TaY$_{2}$La$_{3}$N$_{6}$ (C2/m, No. 12)
functional: r2SCAN
mean Bader charge (La): 1.58 e
mean Bader charge (Y): 1.92 e
mean Bader charge (Ta): 2.45 e
mean Bader charge (N): -1.84 e

AmFr$_{5}$O$_{6}$ (C2/m, No. 12)
functional: r2SCAN
mean electron effective mass: 8.20 electron masses